DFT results

| formula | symmetry | system | method | remark | result |
|---|---|---|---|---|---|
| monoclinic HfO2 | P21/c, monoclinic | In_Hf center, charge -1, no free-carrier scattering, 1e20 defects/cm³, averaged over directions | r²SCAN + T-matrix and Boltzmann transport | this method missed its lab check on dopants that give free carriers; the defect's scattering is probably a little low; the host's anharmonic force constants fit less well than usual | κ_ph at T = 200 K 19.9 W/m-K; κ_ph at T = 400 K 9.17 W/m-K; κ_ph at T = 600 K 6.17 W/m-K |
| bare W(110) | - | C atom (bonded to 2 H and 2 C; C-C 1.52 to 1.53 Å) of intact adsorbed HexSH, coverage 0.88 per nm² | PBEsol ΔSCF on r²SCAN+rVV10 geometries | its lab check passed, but had no case like this; at best metastable, as a reacted form is lower; the hole is probably overscreened in this small cell; a charge-transfer final state, so the main line may lie higher | binding energy E_b of the carbon 1s level with respect to the Fermi energy after calibration to one experimental line 285.50 eV |
| H-covered Si0.5Ge0.5(100)-(2×1) in which both atoms of every dimer carry one H each | - | butanethiol adsorbed, 1.22 nm² cell | transition-state theory on HSE06-D3(BJ)//r²SCAN+rVV10 | not checked against measurements; one random arrangement of the alloy | log10 of the first-order rate constant for molecular desorption in s⁻¹ at 150 °C 12.0; log10 of the first-order rate constant for molecular desorption in s⁻¹ at 250 °C 12.9 |
| wurtzite GaN with In on 16.7% of the cation sites | - | stress-free, one quasi-random Ga40In8N48 cell, single domain | r²SCAN+rVV10 | this method missed its lab check | d33 3.5 pm/V; d31 -1.8 pm/V; d15 -3.9 pm/V; d33,f with in-plane substrate clamping, along c 2.47 pm/V |
| amorphous oxide with a metal composition of In:Ga:Zn = 5:1:3 | - | O atom (bonded to 2 In, 1 Ga and 1 Zn at 1.95 to 2.34 Å), defect-free, quenched sample 4 | r²SCAN with semicore states | such values missed their lab check; a learned potential made the glass | ¹⁷O quadrupole coupling C_Q (eQV_zz/h) -2.00 MHz |
| amorphous InGaZnO4 generated with a cooling rate of 3 K/ps | - | In atom (neighbours O at 2.09, 2.11, 2.13, 2.18 and 2.23 Å; nearest metal Zn at 2.97 Å; 2.16 Å from the defect) at an O vacancy holding one H (charge 0; as H on metal; the missing O was bonded to 3 In; nearest metals In at 2.1 Å, In at 2.1 Å, In at 2.2 Å, Zn at 2.9 Å and Ga at 3.5 Å) | HSE06 on r²SCAN geometries | a learned potential made the glass; it may ionize in a larger cell; this form is never the stable one in HSE06 | s-orbital spin population in the atom's PAW sphere 0.032 electrons; p-orbital spin population in the atom's PAW sphere 0.027 electrons; d-projected spin population within the atomic PAW sphere 0.007 electrons |
| rhodium (111) surface with adsorbed SiCl | - | 1.01 nm² cell | optB88-vdW//rev-vdW-DF2 | at best metastable in rev-vdW-DF2; may be far too high, as forms that rebuild the surface were set aside | coverage-dependent average formation energy per adsorbate, θ = 10.9 nm⁻², relative to SiH4, HCl and H2 in the gas phase -2.06 eV |
| scission of the Si-N bond of Si(NH2)3-NHSi(NH2)3 (a Si3N4 model cluster) by OH⁻ in aqueous solution | - | 3 further explicit waters, etchant at 1 mol/L, associative path | ωB97M-V/SMD//B3LYP-D4 | this method missed its lab check; in ωB97M-V/SMD it lies below a neighboring minimum, so is no barrier from that side | ΔG‡(TS2, H transfer) measured from the separated reactants at 25 °C 44.0 kJ mol⁻¹ |
| interstitial hydrogen in amorphous indium gallium oxide (In:Ga = 1:2) | - | 180-atom sample no. 2 | HSE06 | a learned potential made the glass; not checked against measurements; the RPA puts such levels lower in energy | depth of the (+1/-1) level below the conduction band edge with each charge state at its most stable site and only the hydride counted at -1 -0.77 eV; E_C − ε(+1/-1) with each charge state at its lowest-energy site -0.31 eV |
| gas-phase reaction Mg(SH)2 → Mg(SH) + SH | - | - | ωB97M(2)//PBE0-D3(BJ) | not checked against measurements | bond dissociation enthalpy at 298 K 338.7 kJ mol⁻¹ |
| 4H-SiC | P63mc, hexagonal | Be_C center, in its lowest form at each charge | HSE06 | the same atoms are lower as another defect; not checked against measurements | thermodynamic transition level ε(-1/-2) relative to the valence band maximum at a hydrostatic volumetric strain of -1.5% 2.321 eV; thermodynamic transition level ε(-1/-2) relative to the valence band maximum at a hydrostatic volumetric strain of +1.5% 2.275 eV; defect level E(-1/-2) − E_v, (001) biaxial strain of -2% 2.388 eV; defect level E(-1/-2) − E_v in the most stable orientation, uniaxially stressed along [100] to -1% strain 2.331 eV; defect level E(-1/-2) − E_v in the most stable orientation, uniaxially stressed along [100] to +1% strain 2.283 eV |
| the reaction CH3C(O)CHCCHC* → CH2C(O)CHCCHC* + H* on Ir(111) | - | - | harmonic transition-state theory on optB88-vdW//rev-vdW-DF2 | the same calculation in rev-vdW-DF2 missed its lab check on barriers | lg(k_fwd/s⁻¹) at 200 °C 4.1; lg(k_fwd/s⁻¹) at 300 °C 5.5; lg(k_fwd/s⁻¹) at 400 °C 6.5; common logarithm of the rate constant of the back reaction in s⁻¹ per site, at 300 °C and unit coverages 4.7 |
| a shorted capacitor of tetragonal (P4mm) KNbO3 (001) between SrO-ended SrVO3(001) electrodes | - | 17 cation planes thick, ending in NbO2, cubic perovskite SrVO3 strained to fit the film, abrupt single-domain model | HSE06 band edges on the r²SCAN+rVV10 line-up | this method missed its lab check; sensitive to the k-mesh; carriers spilled into the film in r2SCAN+rVV10, so barriers and fields reflect a pinned band edge, not the interface | electron barrier Φ_e at the interface with negative bound polarization charge -0.03 eV; electron SBH at the interface on the head side of the polarization vector -0.14 eV; hole Schottky barrier height with polarization pointing away from the interface 2.94 eV; φ_Bp at the interface where P points from the film into the electrode 3.05 eV |
| HfBr4 on 1 ML fcc-site H preadsorbed on Ru(0001) | - | coverage 0.99 per nm², intact | r²SCAN+rVV10 | - | d_min(Br_ads···Ru_surf), nonbonded 4.01 Å; largest Br-Hf bond length change, adsorbed minus free molecule 0.003 Å |
| the gas-phase protolysis TaBr5 + HCl → TaBr4Cl + HBr | - | - | r²SCAN-D4//ωB97X-D3(BJ) | the same calculation in ωB97M-V missed its lab check on transition metals' reaction enthalpies | Δ_rH(298 K) -4.6 kJ mol⁻¹ |
| cubic BN | - | P_N center, neutral | PBEsol | - | isotropic on-site force constant of P 47.6 eV/Å² |
| amorphous SiO2 with 4.1 OH per nm² | - | reaction O-[C3H9Si]* + MoO2Cl2 → O-MoOCl2(O[C3H9Si])* at a full inhibitor layer of hexamethyldisilazane (bound by SiMe3(NHSiMe3) + H* → SiC3H9* + SiC3H11N; 2.8 per nm²), 1.45 nm² cell, gas at 10 Pa | transition-state theory on optB88-vdW//r²SCAN+rVV10 | not checked against measurements; one patch of a glass that a learned potential made; the slab has a lower form; with estimated vibrations | log10 of the surface reaction rate constant relative to the adsorbed state, k in s⁻¹, T = 400 °C 0.8 |
| Cl on O's site in amorphous In-Ga oxide (In:Ga = 3:1) | - | mean over sites, Fermi level at the conduction band minimum, against ½Cl2 and ½O2 | HSE06 | a learned potential made the glass; not checked against measurements; some sites trap no further electrons | E^f (q = +1) 2.06 eV |
| aqueous cleavage of the Si-Si bond of Si(OSiH3)(SiH3)(OH)-SiH3 (a cluster model of silicon with oxygen) by HF | - | 3 further explicit waters, etchant at 1 mol/L, an alternative to the lowest path found, associative path | PBE0-D3(BJ)/SMD//B3LYP-D4 | this method missed its lab check | activation free energy at 25 °C (largest rise from the reactants or any earlier minimum) 77.7 kJ mol⁻¹ |
| aqueous conversion of [Sr(H2O)9]²⁺ (tricapped trigonal prismatic, singlet) to [Sr(H2O)8]²⁺ (square antiprismatic, singlet) | - | balanced by liquid water | ωB97M-V/SMD//B3LYP-D4 with no outer waters | not checked against measurements | standard ΔG at 25 °C 1.1 kJ mol⁻¹ |
| slab model of the monoclinic ZrO2 (-101) surface (P21/c, free-standing, 8 cation layers) | - | with 1 × (O replaced by 2 F) on each face per 35 Å² cell | r²SCAN+rVV10 | not checked against measurements | mean bond length in cation plane 1 from each surface, averaged over both sides 2.080 Å; mean bond length in cation plane 2 from each surface, averaged over both sides 2.144 Å; mean bond length in cation plane 3 from each surface, averaged over both sides 2.144 Å; mean bond length in cation plane 4 from each surface, averaged over both sides 2.143 Å |
| a Si dangling bond (backed by three Si) near the interface of HfO2/SiO2 on Si(001) | - | 0.7 Å into the Si from interface 4, the lower (001) face of Si against SiO2, Fermi level at the VBM of Si, against H2 molecules | r²SCAN | one site in one model; not checked against measurements | defect formation energy from the H-passivated site, charge state 0 0.99 eV; defect formation energy from the H-passivated site, charge state -1 1.52 eV |
| the reaction CCCC* → 2 C2* on Si-terminated IrSi(011) (axes b < a < c) | - | - | RPBE//rev-vdW-DF2 | not checked against measurements | reaction energy E_rxn, non-interacting separate adsorbates 0.49 eV |
| (CH3)3CN(a) → CH3C(CH2)(CH3)N(a) + H(a) on the Si-terminated (10-12) face of TaSi2 | - | - | RPBE//rev-vdW-DF2 | the surface itself rearranges | activation barrier relative to the adsorbed reactant 1.85 eV |
| alpha-Ti | P63/mmc | Be on Ti's site | RPBE | the same calculation in PBEsol missed its lab check | algebraically smallest eigenvalue of P_ij, the elastic dipole tensor (positive if the crystal expands) -5.9 eV; middle principal value of the elastic dipole tensor P_ij (positive = expands the crystal) -5.6 eV; highest principal component of the elastic dipole tensor, P_max (positive for expansion of the host) -5.6 eV |
| single Pt atom on suspended pristine graphene, 2% biaxial tension applied | - | where it lands | r²SCAN+rVV10 | - | Bader charge on the Pt atom 0.04 e; atomic moment of platinum by Hirshfeld analysis 0.00 μB; M_tot 0 μB; d_min(Pt–C) 2.07 Å |
| amorphous oxide with a metal composition of In:Ga:Zn = 1:1:4 | - | O atom (bonded to 1 Ga and 3 Zn; 3.85 Å from the defect) at interstitial H (charge +1; as a hydroxyl; nearest metals Zn at 2.5 Å, Zn at 2.5 Å, Zn at 2.6 Å, Zn at 2.7 Å and Ga at 3.2 Å) | HSE06 on r²SCAN geometries | such values missed their lab check; a learned potential made the glass | ¹⁷O quadrupole coupling C_Q (eQV_zz/h) 2.53 MHz |
| C | Fd-3m, cubic | coherent twin boundary with (111) as the twin plane, under 3% compressive strain along the plane's normal, counting the work against that constant stress, repeated every 36 Å | r²SCAN | not checked against measurements; a shift away from the gap comes only from the repetition | calculated bandgap narrowing -0.047 eV; valence band maximum relative to that of the perfect crystal -0.016 eV; E_CBM − E_CBM(perfect crystal) 0.031 eV |
| gas-phase dissociative electron attachment e⁻ + Al(iBu)Cl2 → Al(iBu)Cl + Cl⁻ | - | - | CCSD(T)//ωB97X-D3(BJ) | not checked against measurements | thermochemical reaction threshold ΔE(0 K) 1.58 eV |
| wurtzite Al0.75Sc0.25N with Y on 16.7% of the cation sites | - | (0001) film at +3% biaxial strain, one quasi-random Al28Sc12Y8N48 cell, single domain | r²SCAN+rVV10 | not checked against measurements | C11 243 GPa; C12 128 GPa; C13 122 GPa; C33 153 GPa; C44 111 GPa |
| zinc-blende AlP | F-43m, cubic | Zn_Al center, charge -1, no free-carrier scattering | r²SCAN + T-matrix and Boltzmann transport | this method missed its lab check on dopants that give free carriers; the defect's scattering is probably a little low | 300 K lattice thermal conductivity at a defect density of 1E17 cm-3 106 W/m-K; κ_lat(300 K) at a defect concentration of 1×10¹⁸ cm⁻³ 104 W/m-K; κ_L at 300 K with 1 × 10¹⁹ defects/cm³ 92.7 W/m-K; phononic thermal conductivity at 300 K with 1 × 10²⁰ defects per cubic centimeter 56.1 W/m-K; lattice thermal conductivity κ_L (300 K, 1e21 defects/cm³) 22.5 W/m-K |
| surface reaction CH2CC_ads → CHCC_ads + H_ads on single-crystal Mo(110) | - | - | RPBE//rev-vdW-DF2 | not checked against measurements | reaction energy E_rxn, non-interacting separate adsorbates -0.24 eV |